Calculated properties

compound; case; method; remark; net Si growth per cycle (400 °C) [atoms/nm²]; net Ti growth per cycle (400 °C) [atoms/nm²]
thermal ALD of TiSi₂ with TiF₄ precursor followed by SiH₄ co-reactant on TiSi₂(021) (C49 phase, Si termination, a < c < b); doses: 10 Pa for 2 s then 100 Pa for 10 s, with 5 s purges; a mean-field microkinetic model on rev-vdW-DF2 (worse than guessing on published processes); "this model missed its lab check; some by-products' volatility is assumed; self-limited growth; the amount may depend on the film's assumed reach"; 13; 6.3